Calculated properties

r²SCAN gives Sc4Pd5Ag (P4/mmm, no. 123) an elastic constant (C11) of 157 GPa, an elastic constant (C12) of 112 GPa, an elastic constant (C13) of 115 GPa, an elastic constant (C33) of 114 GPa, an elastic constant (C44) of 48.0 GPa and an elastic constant (C66) of 58.9 GPa. r²SCAN gives YMnIr (Imma, no. 74) an elastic constant (C11) of 173 GPa, an elastic constant (C12) of 66.5 GPa, an elastic constant (C13) of 119 GPa, an elastic constant (C22) of 253 GPa, an elastic constant (C23) of 77.9 GPa and an elastic constant (C33) of 205 GPa. r²SCAN gives SrGeO3 (P21/c, no. 14) an elastic constant (C46) of -0.7 GPa. r²SCAN gives AgGeTaO5 (C2/c, no. 15) an elastic constant (C11) of 97.0 GPa, an elastic constant (C12) of 93.9 GPa, an elastic constant (C13) of 58.6 GPa, an elastic constant (C22) of 234 GPa, an elastic constant (C23) of 96.2 GPa and an elastic constant (C33) of 220 GPa. r²SCAN gives NaY(CO3)F2 (Pnma, no. 62) an elastic constant (C11) of 248 GPa, an elastic constant (C12) of 24.8 GPa, an elastic constant (C13) of 41.5 GPa, an elastic constant (C22) of 137 GPa, an elastic constant (C23) of 25.8 GPa and an elastic constant (C33) of 144 GPa. r²SCAN gives Mg3Al8 (C2/m, no. 12) an elastic constant (C44) of 46.3 GPa, an elastic constant (C55) of 32.9 GPa, an elastic constant (C66) of 43.9 GPa, an elastic constant (C15) of -3.8 GPa, an elastic constant (C25) of -4.0 GPa and an elastic constant (C35) of 5.5 GPa. r²SCAN predicts that Ta2Pd3 (I4/mmm, no. 139) has an elastic constant (C11) of 338 GPa, an elastic constant (C12) of 113 GPa, an elastic constant (C13) of 166 GPa, an elastic constant (C33) of 293 GPa, an elastic constant (C44) of 104 GPa and an elastic constant (C66) of 28.7 GPa. r²SCAN gives Y5Sc4Al4 (C2/m) an elastic constant (C44) of 48.3 GPa, an elastic constant (C55) of 21.1 GPa, an elastic constant (C66) of 49.0 GPa, an elastic constant (C15) of 8.1 GPa, an elastic constant (C25) of -7.8 GPa and an elastic constant (C35) of 7.9 GPa. r²SCAN predicts that SrNbRuAs2 (I-4m2) has an elastic constant (C11) of 141 GPa, an elastic constant (C12) of 89.3 GPa, an elastic constant (C13) of 60.0 GPa, an elastic constant (C33) of 104 GPa, an elastic constant (C44) of 11.9 GPa and an elastic constant (C66) of 27.0 GPa. r²SCAN predicts that HfZr2Pt4Sb4 (I-42m, no. 121) has an elastic constant (C11) of 183 GPa, an elastic constant (C12) of 96.8 GPa, an elastic constant (C13) of 95.5 GPa, an elastic constant (C33) of 182 GPa, an elastic constant (C44) of 58.2 GPa and an elastic constant (C66) of 66.4 GPa. r²SCAN predicts that Tl2Pt(CN)4 (P21/c, no. 14) has an elastic constant (C11) of 25.3 GPa, an elastic constant (C12) of 13.2 GPa, an elastic constant (C13) of 18.3 GPa, an elastic constant (C22) of 26.3 GPa, an elastic constant (C23) of 9.1 GPa and an elastic constant (C33) of 52.6 GPa. r²SCAN predicts that La4N2Se2S (C2/m) has an elastic constant (C11) of 101 GPa, an elastic constant (C12) of 34.8 GPa, an elastic constant (C13) of 22.0 GPa, an elastic constant (C22) of 119 GPa, an elastic constant (C23) of 37.3 GPa and an elastic constant (C33) of 112 GPa. r²SCAN predicts that Cr2MnAuN (Pmm2, no. 25) has an elastic constant (C44) of 83.2 GPa, an elastic constant (C55) of 76.1 GPa and an elastic constant (C66) of 80.8 GPa. r²SCAN+rVV10 gives Sr3Ca4Bi4 (Immm, no. 71) an elastic constant (C11) of 58.8 GPa, an elastic constant (C12) of 19.3 GPa, an elastic constant (C13) of 18.8 GPa, an elastic constant (C22) of 64.0 GPa, an elastic constant (C23) of 16.0 GPa and an elastic constant (C33) of 66.8 GPa. r²SCAN predicts that TlCu2O2(SeO4)2 (C2/m, no. 12) has an elastic constant (C46) of 2.2 GPa. r²SCAN predicts that BaCaZr2O6 (Cmmm, no. 65) has an elastic constant (C44) of 93.9 GPa, an elastic constant (C55) of 78.0 GPa and an elastic constant (C66) of 81.1 GPa.